Computed values

hybrid DFT (HSE06) gives a (101) film of Sr6Sb3O2 (about 15 Å thick (on the ordered crystal's own axes), with N for the outermost O) a computed band gap of 0.00 eV.

r2SCAN+SOC predicts that the (100) surface of CdC4N2H4Cl2 (C2/m) (17.3 Å film) has a computed band gap of 2.73 eV.